GaAs, (Si_As–Ga_As) defect complex, charge +1, spin 1, about Cs symmetry, nucleus: As with 4 Ga at 2.43 to 2.47 Å, 4.11 Å from the atom with the most spin, mean of 2 alike / PBEsol on HSE06 geometries (remark: the ground state is unsure; a mean over unlike nuclei or directions; not a gapped ground state in this method; the isotropic part lacks core polarization; in a test radical the isotropic part was over 25% off the all-electron value) / isotropic part of the ⁷⁵As hyperfine interaction 10.8 MHz / ⁷⁵As anisotropic HFCC (A∥ − A_iso)/2 8.33 MHz
GaN, (Mn_Ga–As_N) defect complex, charge 0, spin 2, about C3v symmetry, nucleus: As with 3 Ga at 2.30 Å and 1 Mn at 2.31 Å, part of the defect, 2.31 Å from the atom with the most spin / HSE06 (remark: the isotropic part lacks core polarization; in a test radical the isotropic part was over 25% off the all-electron value) / isotropic part of the ⁷⁵As hyperfine interaction -58.3 MHz / ⁷⁵As anisotropic HFCC (A∥ − A_iso)/2 -21.0 MHz